Calculated properties

With DFT-r2SCAN, we obtain for a dilute Sb solute in α-ZrSi (space group Pnma) (remark: it replaces Si) an E_sol at the solubility limit of 1.23 eV and a ΔV on adding the solute of 10.3 Å³ per solute atom.